Compound; Symmetry; Case; Method; Remark; Result
process SnOCl2(g) + e⁻ → SnOCl⁺(g, rearranged) + Cl(g) + 2e⁻; -; -; r2SCAN-D4//ωB97X-D3(BJ); not checked against measurements; thermodynamic threshold (T = 0 K) 11.70 eV
hydrolysis of the Si–H bond of the silicon cluster model Si(SiH3)3-H in water; -; direct mechanism in pure water, no adduct, 3 extra explicit H2O, alternative to the lowest-energy path found; LC-ωPBE-D3(BJ)/SMD//B3LYP-D4; this method missed its lab check; ΔG‡ at 25 °C (maximum rise in G from the reactants or any prior minimum) 147.2 kJ/mol
gaseous MoOBr4⁻; -; doublet, anion of: tetrabromooxomolybdenum; ωB97X-D3(BJ); -; "net Hirshfeld charge on the Mo atom 0.57 e; net Hirshfeld charge on the O atom -0.29 e; net charge on each Br atom from Hirshfeld population analysis -0.32 e; integrated spin density on the Mo atom (Hirshfeld partitioning) 0.86; integrated spin density on the O atom (Hirshfeld partitioning) -0.04; spin population (Hirshfeld) of each bromine atom 0.05"
gaseous Hf(iPr)4; -; -; PBE0-D3(BJ); -; "Hf-C bond length (central atom to ligand) 2.214 Å; intrinsic atomic orbital charge on the central Hf 1.45 e; Q_Bader of the central Hf 2.23 e"
V_O near the a-Al2O3/bixbyite-In2O3(001) interface; -; 0.1 Å into the amorphous Al2O3 from interface 1, total charge +2, reaction: H in the O vacancy + H on a nearby anion → the vacancy + H2; HSE06; "one path at one site in one model; an end point may not be fully relaxed; may include a change elsewhere in the stack; more than one step, with one saddle converged; the path dips below its end; not checked against measurements"; E_a,rev 0.28 eV
amorphous silicon oxycarbide with 9% C and no H (modelled as Si42C10O64); -; reaction Si-O + HF → Si-F + H-O of one molecule with one Si-O bond, at one 1.7 Å bond picked for a low transition state, with the attacked Si bonded to 3 O and 1 C, and the leaving O to 2 Si at an angle of 125° to the bond; r2SCAN+rVV10; "not checked against measurements; the glass is a bond-switching model"; energy of the pre-reaction complex relative to the gas-phase molecule and the bare glass -0.43 eV
CH3CH(CH2)CH3 adlayer on the Al-terminated γ-TiAl(110) surface; -; supercell area of 1.37 nm²; optB88-vdW//rev-vdW-DF2; "not checked against measurements; the surface itself rearranges; at best metastable in rev-vdW-DF2"; E_f per adsorbate at 5.8 nm⁻² (average, referenced to CH4(g) and H2(g)) 2.71 eV
monoclinic zirconium oxide; P2_1/c; Zn on the Zr site, charge state -2, free-carrier scattering neglected, defect concentration 1 × 10²⁰ cm⁻³, T = 300 K, RTA; r2SCAN + T-matrix and Boltzmann transport; "this method missed its lab check on dopants that give free carriers; the defect's scattering is probably a little low; the host's anharmonic force constants fit less well than usual"; "phonon frequency at 50% cumulative lattice thermal conductivity 2.8 THz; phonon MFP at 50% thermal conductivity accumulation 16 nm"
aluminum nitride (AlN); P6_3mc; ordered alloy with Mg substituting for 1 of 8 Al atoms, wurtzite phase, neutral Al7MgN8 cell with P3m1 symmetry, sheared on the (10-10) plane in the [-12-10] direction, all other stresses relaxed to zero; RPBE; -; "true shear stress τ at γ = 21% 13.5 GPa; true shear stress τ at γ = 24.5% 13.0 GPa"
wurtzite beryllia; -; N on the O site, 1 × 10²⁰ cm⁻³ neutral defects, each with 1 unpaired spin; PBEsol (partly with r2SCAN force constants) + T-matrix and Boltzmann transport; "the same calculation in r2SCAN missed its lab check; leaves out scattering by the defect's spin or reorientation"; "average inverse phonon lifetime due to defects at 3 THz 26 ns⁻¹; average inverse phonon lifetime due to defects at 4 THz 140 ns⁻¹; average inverse phonon lifetime due to defects at 6 THz 250 ns⁻¹; average inverse phonon lifetime due to defects at 8 THz 110 ns⁻¹; average inverse phonon lifetime due to defects at 12 THz 60 ns⁻¹; average inverse phonon lifetime due to defects at 16 THz 69 ns⁻¹"
uncovered (111) face of iridium; -; "surface Ir atom (bonded to 9 Ir, and to Zr of the adsorbate; 0.1 Å above the adsorbate-free surface's top heavy atom) beside reacted ZrCp(NMe2)3 (split into C9H17N2Zr (on Ir) and C2H6N (on Ir)), coverage 0.98 × 10¹⁴ cm⁻²"; PBEsol ΔSCF on r2SCAN+rVV10 geometries; "its lab check passed, but had no case like this; other products may be lower"; "Ir 4f7/2 core-electron binding energy (CEBE) from E_F on a scale anchored to one measured line 60.37 eV; ΔBE(Ir 4f7/2) vs. the substrate peak -0.44 eV"
thermal atomic layer deposition of Mo on the (110) face of molybdenum from bis(cyclopentadienyl)molybdenum(IV) dihydride and then (CH3)3CNH2; -; doses: 10 Pa for 2 s then 100 Pa for 10 s, with 5 s purges; a mean-field microkinetic model on RPBE//rev-vdW-DF2 (worse than guessing on published processes); "this model missed its lab check; the model has no sink for the precursor's carbon, so any that stays limits growth; no growth of Mo, with solid C favoured; that may be false, as this functional puts deposition too far uphill"; "net GPC (Mo, 100 °C) 0.00 atoms/nm²; net GPC (Mo, 200 °C) 0.00 atoms/nm²; net GPC (Mo, 300 °C) 0.00 atoms/nm²; net GPC (Mo, 400 °C) 0.00 atoms/nm²"
sinoite (disilicon dinitride oxide); -; silicon–oxygen divacancy, charge -1, spin 1/2, about C1 symmetry, nucleus: Si with 1 O at 1.64 Å and 3 N at 1.69 to 1.76 Å, 1.69 Å from the atom with the most spin; HSE06; -; "site spin magnetisation (Voronoi-cell integration) 0.007 electrons; integrated s spin density inside the atomic PAW sphere -0.004 electrons; PAW-sphere p spin population of the atom -0.005 electrons; d-projected spin magnetization within the atom's PAW sphere 0.010 electrons"
B1 MgO with 2 substitutional Be on the Mg sublattice per 16-formula-unit supercell; -; single SQS, (111) film under +1% biaxial strain, space group P1, pseudocubic axes a ≤ b ≤ c; r2SCAN+rVV10; "this method missed its lab check; r2SCAN+rVV10 missed a lab check of how strain shifts anatase's soft mode"; "wavenumber of the soft transverse optical phonon polarised along a 432 cm-1; b-axis soft-mode frequency 432 cm-1; c-axis soft-mode frequency 394 cm-1; fractional soft-mode contribution to ε_ion along a 0.11; relative contribution of the soft mode to the lattice dielectric constant along b 0.14; relative contribution of the soft mode to the lattice dielectric constant along c 0.19"
thermal ALD, film: NiSi, starting surface: NiSi(111), mixed Ni/Si termination, pulse sequence: NiCl2, SiH4; -; doses: 10 Pa for 2 s then 100 Pa for 10 s, with 5 s purges; a mean-field microkinetic model on RPBE//rev-vdW-DF2 (worse than guessing on published processes); "this model missed its lab check; growth from the precursor alone may be false; some by-products' volatility is assumed; no growth of NiSi; that may be false, as this functional puts deposition too far uphill"; "net GPC (Ni, 100 °C) 0.00 atoms/nm²; net GPC (Si, 100 °C) 0.00 atoms/nm²"
ZrCl4(ads) on bare monoclinic-phase HfO2(-111); -; adsorbed as the whole molecule, 0.76 per square nanometre; r2SCAN+rVV10; partly dissociated, with a bond stretched by over 18%; "surface deformation energy 2.58 eV; E_def(adsorbate) 2.97 eV; interaction energy between the deformed adsorbate and the deformed surface -9.05 eV; E_ads,nl (nonlocal dispersion part of the adsorption energy) -0.70 eV; zero-point energy change upon adsorption (ΔZPE) 0.03 eV; highest harmonic wavenumber of the adsorbate 420 cm-1"